crystal, symmetry, lab value, method, result
ScOBr, "Pmmn, no. 59", -, r2SCAN+D4, density 3.83 g/cm³; energy above competing phases -32 meV/atom
Cs₃FeO(PO₄), "Ama2, no. 40", -, r2SCAN+U, density 4.31 g/cm³; energy above competing phases 158 meV/atom
Li₄CoSnO₆, "C2, no. 5", -, r2SCAN+U, density 4.64 g/cm³; energy above competing phases 19 meV/atom
double perovskite Sr₂CaIrO₆, -, -, r2SCAN, density 6.07 g/cm³; energy above competing phases -51 meV/atom; cohesive energy 5.35 eV/atom
Mn5FeC3, Pmn21, -, r2SCAN, density 6.53 g/cm³; energy above competing phases 26 meV/atom; cohesive energy 4.89 eV/atom; states at Fermi level 0.38 per eV per atom
HfTaFe₂Sb₂, "I4̄2d, no. 122", -, PBE, density 10.79 g/cm³; energy above competing phases 10 meV/atom; cohesive energy 5.28 eV/atom; states at Fermi level 0.90 per eV per atom
WNiSi, "Cmcm, no. 63", -, r2SCAN, density 12.36 g/cm³; energy above competing phases -74 meV/atom; cohesive energy 6.18 eV/atom; states at Fermi level 0.42 per eV per atom
brownmillerite-type Ca₂MnAlO₅, -, -, r2SCAN+U, density 3.73 g/cm³; states at Fermi level 0.063 per eV per atom
Ni₃Pd₃Si₂B, "P6̄2m, no. 189", -, r2SCAN, density 8.91 g/cm³; energy above competing phases 95 meV/atom; cohesive energy 5.09 eV/atom; states at Fermi level 0.42 per eV per atom
Sr₂AgZn₂P₃, "P3̄m1, no. 164", -, r2SCAN, density 4.83 g/cm³; energy above competing phases 31 meV/atom; cohesive energy 3.27 eV/atom; states at Fermi level 0.03 per eV per atom
Rb₂MgMnF₆, "Fm3̄m, no. 225", -, r2SCAN, density 4.26 g/cm³; energy above competing phases 0 meV/atom; cohesive energy 4.44 eV/atom
Sr₂NiPoO₆, "I4/m, no. 87", -, r2SCAN+U, density 6.79 g/cm³; energy above competing phases 6 meV/atom
MnMoSCl3, C2/c, -, r2SCAN+U, density 3.52 g/cm³
Rh₂IrPt, "R3m, no. 160", -, r2SCAN, density 17.26 g/cm³; energy above competing phases 33 meV/atom; cohesive energy 5.91 eV/atom; states at Fermi level 1.49 per eV per atom
BaZnSn, "P6₃/mmc, no. 194", -, r2SCAN, density 5.61 g/cm³; energy above competing phases -22 meV/atom; cohesive energy 2.89 eV/atom; states at Fermi level 0.16 per eV per atom
NaMnCl₃, "Pnma, no. 62", "NaMnCl3 (ilmenite type, R-3): density = 2.62 g/cm³ (293 K, immersion in toluene)", r2SCAN+U, density 2.77 g/cm³; energy above competing phases 13 meV/atom